We ran r2SCAN+rVV10 on Si(111) bearing one H per top Si atom, following adsorption of 10.4 H per nm² (1.15 nm² cell) (remark: a rebuilt layer, which a real surface needn't reach) and found that its average Bader charge on added H atoms coordinated to 1 Si is -0.67 e and its average H–Si distance for added H with 1 bonded Si neighbours is 1.491 Å.

We ran r2SCAN on the phosphorus interstitial in cubic dysprosium oxide and found that its net atomic charge of P from Bader analysis, defect charge state +5 is 3.87 e, its net atomic charge of P from Bader analysis, defect charge state +3 is 2.30 e, its net atomic charge of P from Bader analysis, defect charge state +1 is 0.82 e, its net atomic charge of P from Bader analysis, defect charge state -1 is -0.43 e and its net atomic charge of P from Bader analysis, defect charge state -3 is -1.65 e.

We ran HSE06 on a phosphorus dopant on an oxygen site in beta-gallium oxide in C2/m (charge 0, spin 1/2, on the O site with 3 Ga at a mean 1.91 Å, about Cs symmetry, nucleus: Ga with 5 O at 1.95 to 2.18 Å and 1 P at 2.27 Å, 2.27 Å from the atom with the most spin, mean of 2 alike) (remark: this charge is never the stable one; the isotropic part lacks core polarization) and found that its principal value of A(⁶⁹Ga) closest to zero is 23.5 MHz, its middle principal value of A(⁶⁹Ga) by magnitude is 24.7 MHz and its largest-magnitude principal value of the ⁶⁹Ga hyperfine tensor is 41.1 MHz.

When an In atom (bonded to 6 O at 2.09 to 2.25 Å) (the higher in coupling of 2 such) in amorphous phase of In-Ga-Zn-O with 4:2:3 cation stoichiometry (defect-free, quenched sample 2) is calculated with HSE06 on r2SCAN geometries (remark: such values missed their lab check, which had only other elements; a learned potential made the glass; the sign means little, as η is near 1), the ¹¹⁵In C_Q is 208 MHz.

When Ge at the coincidence interface of Mo(001) with TiN(001) (one solute atom per 0.79 nm², matched at 8:9 surface cells, rotated by 45°, TiN strained by -0.7% and -0.7%) is calculated with RPBE (remark: not checked against measurements; an idealized interface, with no sites tried inside the TiN), the E_seg,min (from a bulk Mo substitutional site, negative if bound) is -1.67 eV.

When the Cl_O defect in a-In-Ga-Zn-O with a cation ratio of In:Ga:Zn = 3:2:1 (mean over sites) is calculated with DD-PBE0 (remark: a learned potential made the glass; not checked against measurements; some of its traps are shallow in r2SCAN, and may ionise in a larger cell), the (1+/1−) CTL below the CBM is -0.58 eV.

When a carbon dopant on an oxygen site complexed with the copper interstitial in low quartz (silica) (charge 0, spin 1/2, about C1 symmetry) is calculated with r2SCAN on HSE06 geometries, the spin population summed over all C atoms is 0.69 electrons, the spin population summed over all Cu atoms is 0.15 electrons, the spin population summed over all O atoms is 0.11 electrons and the spin population summed over all Si atoms is 0.05 electrons.

When a 4-atom Ru cluster on bare TiN(100) (unreacted with the surface) is calculated with r2SCAN+rVV10 (remark: this method missed its lab check), the energy of the heaped or upright form less the flat-lying form is 0.23 eV.

We ran RPBE on Ag at the Σ5 (001) twist grain boundary in bcc Mo (one solute atom per 0.99 nm²) (remark: only its sign in r2SCAN was checked against measurements) and found that its effect of solute on work of separation, per solute atom, Rice-Wang (positive = cohesion-enhancing, negative = embrittling), without solute rearrangement to other surface sites is -1.69 eV.

When Se on O's site in monoclinic HfO2 in P21/c (in its lowest form at each charge) is calculated with r2SCAN (remark: one charge would lose its carrier to a band; not checked against measurements), the acceptor ionization energy (0/1−) is 4.66 eV, the pressure coefficient of ε(0/-1) − E_V is 20 meV/GPa and the rate of change with pressure of E_C − E_T for the (0/-1) level is -15 meV/GPa.

When an extra Sb atom in hydrogenated amorphous silicon nitride (SiN:H) with 20% H (charge 0, mean over cells) is calculated with r2SCAN (remark: the glass is a bond-switching model), the Bader net charge q_B of Sb at the initial site of the migration path is 0.34 e, the total magnetic moment in the initial state of migration is 1 Bohr magnetons, the shortest interatomic distance to Sb in the initial state of migration is 1.92 Å and the host strain energy at the start of the migration path is 3.81 eV.

We ran B3LYP-D4/C-PCM on the aqueous cleavage of the Si-O bond of Si(OH)2-O in the ring Si(OH)2O(Si(OH)2O) (a cluster model of strained SiO2) by water (helped by H3PO4) (3 further explicit waters, etchant at 1 mol/L, associative path) (remark: this method missed its lab check) and found that its Gibbs free energy rise ΔG (25 °C, between the two barrier-defining points of ωB97M-V) is 9.9 kJ/mol.

We ran r2SCAN on a cobalt dopant on an aluminum site in Al7 N8 Sc1 in Cm (an ordered alloy, on the 2a site with 4 N neighbours at a mean 1.91 Å) (remark: this charge state isn't settled) and found that its net atomic charge of Co from Bader analysis, defect charge state +2 is 1.31 e.

When bis(cyclopentadienyl)ruthenium adsorbed on a full inhibitor layer of acetic acid (bound by AcOH → C2H3O2* + ½ H2; 6.7 per nm²) on clean copper (111) surface (1.48 nm² cell, gas at 10 Pa) is calculated with transition-state theory on r2SCAN+rVV10 (remark: not checked against measurements; with estimated vibrations), the log10(equilibrium coverage) of the molecularly adsorbed species at 250 °C, as a fraction of sites and with reactions neglected is -8.9.

We ran r2SCAN on the N_O defect in a-In-Ga-Zn-O with a cation ratio of In:Ga:Zn = 2:1:1 (charge 0, with N bonded to In at 2.04 Å, In at 2.08 Å, In at 2.11 Å) (remark: a learned potential made the glass) and found that its Bader effective charge of that N is -1.07 e.

When an O atom (bonded to 3 Si at 1.74 to 1.80 Å; 0.1 Å from the defect's centre; 3.0 Å into the amorphous Si4O5N2 from the interface) at an N vacancy (charge +1; 3.0 Å into the amorphous Si4O5N2 from the interface) in a stack of Si4O5N2-covered Si(001) is calculated with HSE06 ΔSCF (remark: atoms' shifts narrowly missed their lab check; one small model of the interface; atoms move off their sites), the E_B(O 1s, with defect) − E_B(O 1s, same atom without defect) is 3.10 eV.